* h-boron nitride, point defect N_B: HSE06 hybrid DFT net spin moment (charge +1) 1 μB, net spin moment (charge 0) 0 μB
* potassium hexabromoselenate (P4/mnc, tetragonal), (2 0 1) surface, terminated by a half layer of Br, with a half layer of Br, a half layer of K2Br2, a half layer of Br, Se, a half layer of Br and K2Br2 beneath, from the bulk band edges: HSE06 hybrid DFT ionization energy 7.0 eV
* Al1 Au1 Se2 (Ibam, orthorhombic), point defect Br_Se: HSE06 hybrid DFT transition level above valence band (+1/-1) 0.95 eV, transition level below conduction band (+1/-1) 1.09 eV
* anatase (titanium dioxide), nearest-neighbor N_O–N_O pair: HSE06 hybrid DFT (remark: N_O–N_O(+8) has rearranged away from the named sites; N_O–N_O(+8) may not be converged; a level of N_O–N_O may be missing; shallow levels aren't counted) highest stable charge 8 e
* Cd2 Ge1 P4 Si1 (I-4, tetragonal), point defect Al_Si: r²SCAN with HSE06 band edges transition level above valence band (0/-1) 0.03 eV, transition level below conduction band (0/-1) 2.05 eV
* Al1 Cu1 Mg2 Se4 (I-42m, tetragonal), point defect Va_Se: DD-RSH-CAM transition level above valence band (+2/0) 1.73 eV, transition level below conduction band (+2/0) 1.96 eV, transition level above valence band (0/-1) 3.38 eV, transition level below conduction band (0/-1) 0.31 eV
* Al5 Co6 Sc1 (Cmmm, orthorhombic), (0 2 1) surface, terminated by a half layer of Sc, with Co beneath: r2SCAN meta-GGA tensile surface stress averaged over directions 1.8 N/m
* Ag2HgSnSe4 (Pmn21), dilute C solute on Se's site: r²SCAN+rVV10 (remark: with a chemical potential of -0.19 eV for the replaced atom) heat of solution from its element 4.11 eV
* Ca3TeO6 (P21/c), Nd on Ca's site, site 4e at 0.23 0.05 0.74, in the growth that favours it most: r²SCAN with HSE06 band edges formation energy with Fermi level at valence band top (charge +1) -2.83 eV, formation energy with Fermi level at valence band top (charge -1) 6.16 eV
* Mg2 O3 Zn1 (Cmc2_1, orthorhombic), point defect Al_Zn, at the chemical potential limit most favorable to the defect: r²SCAN with HSE06 band edges formation energy with Fermi level at valence band top (charge +1) -2.94 eV, formation energy with Fermi level at valence band top (charge 0) 1.25 eV
* wurtzite GaN (P63mc), In on Ga's site next to P on N's site: r2SCAN meta-GGA transition level above valence band (+1/0) -0.06 eV
* 3C-SiC (F-43m), Si vacancy: HSE06 hybrid DFT (remark: v_Si can rearrange into a lower defect; another spin is within 0.1 eV) net spin moment (charge 0) 0 μB
* La4 O12 Zr3 (P-1, triclinic), (0 3 1) surface, La4 O12 Zr3-terminated, with La4 O12 Zr3 beneath: r2SCAN meta-GGA outer atoms move out from slab middle (La) -0.05 Å
* CaMn2O4 (Pbcm), (100) surface, ending in Ca over O and Mn2O3: r²SCAN+U outer atoms move out from slab middle (Ca) -0.17 Å
* Al2 Ir1 La1 Pt1 (P4/nmm, tetragonal), (0 0 1) surface, La-terminated, with Al beneath and, on the other side, Pt-terminated, with 2 Al beneath: r2SCAN meta-GGA mean surface energy 1.54 J/m², mean tensile surface stress averaged over directions 0.9 N/m
* zinc sulfide (P3m1, trigonal), point defect Cu_Zn, on the 1b lattice site, (x, y, z) = (1/3, 2/3, 0.75): r²SCAN with HSE06 band edges (remark: further charges may be stable) emission width at 300 K (electron capture at charge 0) 0.27 eV
* Pt0.25Zn0.75O (P6_3mc, hexagonal), substitutionally disordered alloy: HSE06 hybrid DFT (remark: The cell didn't keep the structure that is given, since its atoms moved up to 1.2 Å from their sites, so its values are those of a distorted form) calculated band gap 0.7 eV
* O8 Te3 Zn2 (C2/c, monoclinic), point defect N_O, frac. coords [0.24, 0.52, 0.46], Wyckoff symbol 8f: r²SCAN with HSE06 band edges zero phonon line (electron capture at charge 0) 3.43 eV, relaxation energy (electron capture at charge 0) 0.87 eV, mean phonon energy (electron capture at charge 0) 55 meV, lower bound on the Huang Rhys factor (electron capture at charge 0) 15.9, classical barrier to nonradiative capture (electron capture at charge 0) 1.88 eV, emission peak if radiative (electron capture at charge 0) 2.56 eV
* Au2 Tm1 (I4/mmm, tetragonal), (1 1 0) surface, Au2 Tm1-terminated, with Au2 Tm1 beneath: r2SCAN meta-GGA surface energy 1.1 J/m²
* Ca2MnWO6 (P21/c), (001) surface, ending in O over O and MnW, from the bulk band edges: HSE06 hybrid DFT electron affinity 2.9 eV
* SrGa2Si2O8 (C2/c), interstitial H, in the growth that favours it most: r²SCAN with HSE06 band edges formation energy with Fermi level in mid gap 0.47 eV
* B1 F1 N2 Sr2 (Pnma, orthorhombic), point defect Be_B: r²SCAN with HSE06 band edges zero phonon line (electron capture at charge 0) 2.71 eV, relaxation energy (electron capture at charge 0) 0.69 eV, mean phonon energy (electron capture at charge 0) 55 meV, lower bound on the Huang Rhys factor (electron capture at charge 0) 12.6, classical barrier to nonradiative capture (electron capture at charge 0) 1.48 eV, emission peak if radiative (electron capture at charge 0) 2.02 eV
* F1 Mg1 Na1 O4 S1 (C2/c, monoclinic), (1 0 0) surface, O-terminated, with O and NaMgSF beneath: r2SCAN meta-GGA filled surface states above valence top 0.27 eV, empty surface states below conduction bottom 0.23 eV, tensile surface stress averaged over directions 0.9 N/m
* Cr4 Ga1 Ni1 Se8 (F-43m, cubic), (1 1 1) surface, terminated by a half layer of Cr, with Ga beneath: r2SCAN meta-GGA work function 4.9 eV
* KBi2CuS4 (Cmc21), (110) surface, ending in S over K: r2SCAN meta-GGA outer atoms move out from slab middle (S) -0.06 Å
* W2C (P-31m), (0001) surface, ending in C over 3 W and, on the other side, ending in 3 W over 2 C: r2SCAN meta-GGA mean surface energy 3.13 J/m², mean tensile surface stress averaged over directions 2.1 N/m
* Al1 La3 Mg1 S7 (P6_3, hexagonal), point defect Pr_La, at the chemical potential limit most favorable to the defect: r²SCAN with HSE06 band edges formation energy with Fermi level in mid gap 0.00 eV
* Nb2 Pt1 Ru1 Sn2 (I-42d, tetragonal), (1 0 1) surface, terminated by a half layer of Pt, with NbSn and Pt beneath, from the bulk band edges: HSE06 hybrid DFT ionization energy 4.9 eV
* barium zinc pyrophosphate (P-1, triclinic), point defect N_O, lattice site 2i, frac. coords [0.27, 0.63, 0.09]: r²SCAN with HSE06 band edges emission width at 300 K (electron capture at charge 0) 0.88 eV
* chalcopyrite silver gallium selenide (I-42d, tetragonal), point defect Si_Ga: HSE06 hybrid DFT transition level above valence band (+1/0) 1.42 eV, transition level below conduction band (+1/0) 0.01 eV
* O6 Te1 Tl6 (R-3, rhombohedral), (10-11) surface, Tl-terminated, with TlO beneath, from the bulk band edges: r2SCAN meta-GGA ionization energy 4.9 eV
* Be1 Mg1 P4 Si2 (I-4, tetragonal), point defect Va_P: r²SCAN with HSE06 band edges (remark: further charges may be stable) unpaired electrons (charge +1) 0.00, unpaired electrons (charge 0) 1, unpaired electrons (charge -1) 0.00